Mn3O24P6Te2Ti (R3, no. 146)
functional: HSE06
computed lowest direct bandgap: 2.89 eV
computed band gap with SOC: 2.68 eV

K2SiO3 (Cmce)
functional: HSE06
computed lowest direct bandgap: 6.08 eV
computed band gap with SOC: 6.08 eV

Br8Ge3K2 (C2/m, no. 12)
functional: HSE06
computed lowest direct bandgap: 3.57 eV
computed band gap with SOC: 3.37 eV

K2NiRhF6 (I4/mmm)
functional: HSE06
computed lowest direct bandgap: 2.98 eV

CaO9P3Tl (P-6c2, no. 188)
functional: HSE06
computed lowest direct bandgap: 5.94 eV
computed band gap with SOC: 5.45 eV
computed lowest direct energy gap with spin–orbit effects: 5.72 eV

C8H20Br2CoO6 (P-1, no. 2)
functional: HSE06
computed lowest direct bandgap: 4.62 eV

GdPo2Tl (R-3m, no. 166)
functional: HSE06
computed lowest direct bandgap: 0.80 eV

Tl2Cu2HfS4 (C2/m)
functional: r2SCAN
computed lowest direct bandgap: 0.59 eV
computed band gap with SOC: 0.50 eV

In2O6W (P42/mnm, no. 136)
functional: GW (G₀W₀@r2SCAN)
computed lowest direct bandgap: 3.24 eV
quasi-particle pole strength at the valence band top: 0.74
quasiparticle weight at the conduction band minimum: 0.80
computed band gap with SOC: 3.23 eV
computed lowest direct energy gap with spin–orbit effects: 3.23 eV

AgCrKO4 (P21/m, no. 11)
functional: HSE06
computed lowest direct bandgap: 3.32 eV
computed band gap with SOC: 3.04 eV

AsCa3Sb (Pmmn, no. 59)
functional: HSE06
computed lowest direct bandgap: 1.24 eV
computed band gap with SOC: 1.19 eV
computed lowest direct energy gap with spin–orbit effects: 1.19 eV

DyLi3Pm2S6 (C2/m, no. 12)
functional: r2SCAN
remark: 4f levels left out
computed lowest direct bandgap: 2.64 eV

O14P4PbV2 (P-1, no. 2)
functional: r2SCAN+U
computed lowest direct bandgap: 1.56 eV
computed band gap with SOC: 1.54 eV

Cl9HgMn2Rb3 (P-3m1, no. 164)
functional: r2SCAN+U+rVV10
computed lowest direct bandgap: 2.10 eV
computed band gap with SOC: 2.04 eV

HfHgS2 (P3m1, no. 156)
functional: HSE06
computed lowest direct bandgap: 0.61 eV
computed band gap with SOC: 0.31 eV
computed lowest direct energy gap with spin–orbit effects: 0.61 eV

CuGdS2 (P21/c, no. 14)
functional: HSE06
computed lowest direct bandgap: 2.19 eV